Computed values

Compound	Symmetry	Case	Method	Remark	log₁₀ K_pair at 100 °C (dilute-limit equilibrium ratio of pair concentration to the product of isolated-solute concentrations, all per host atom)	log₁₀ K_pair at 400 °C (dilute-limit equilibrium ratio of pair concentration to the product of isolated-solute concentrations, all per host atom)
Ru	P6₃/mmc	W-N pair (W on Ru's site and interstitial N), 96-atom host supercell	RPBE on rescaled r2SCAN geometries	not checked against measurements; only an order of magnitude, with no vibrational entropy	5.0	3.1
Al	Fm3̄m	W-O pair (W on Al's site and interstitial O), 108-atom host supercell	PBEsol on rescaled r2SCAN geometries	not checked against measurements; may not be converged with the k-mesh; only an order of magnitude, with no vibrational entropy	1.9	1.7
Cu	Fm3̄m	Ru-Ti pair (Ru on Cu's site and Ti on Cu's site), 108-atom host supercell	RPBE on rescaled r2SCAN geometries	not checked against measurements; the interaction reaches far, so further shells and periodic images may matter; only an order of magnitude, with no vibrational entropy	12.0	7.1